4H-carborundum, substitutional Al impurity at the C site, on the 2b site with 4 Si neighbours at a mean 1.88 Å / r²SCAN (remark: the spin is unsure; this charge state isn't settled) / local magnetic moment on the Al atom in charge state +4, within its PAW sphere: 0.02 μ_B